Within r²SCAN, rhombohedral Sn4(PO4)3 (R3c) is found to have a V/N of 17.2 Å^3/atom. Within r²SCAN, Sc8C5 (C2/m) is found to have a V/N of 16.3 Å^3/atom. Within r²SCAN, rhombohedral Rb2SiTe3O12 (R-3m) is found to have a V/N of 13.4 Å^3/atom. Within r²SCAN, monoclinic BaMg3(P2O7)2 (P21/c) is found to have a V/N of 11.9 Å^3/atom. Within r²SCAN, hexagonal intermetallic ZrTa2 (P63/mmc) is found to have a V/N of 20.0 Å^3/atom. Within r²SCAN, tetragonal Ba6Au3N2 (barium gold nitride) (I4/mmm) is found to have a V/N of 33.6 Å^3/atom. Within r²SCAN, monoclinic CaAsF5 (P21/c) is found to have a V/N of 14.3 Å^3/atom. Cs3CeY3Se8 (R-3m) was studied in r2SCAN+rVV10, where its V/N equals 34.0 Å^3/atom.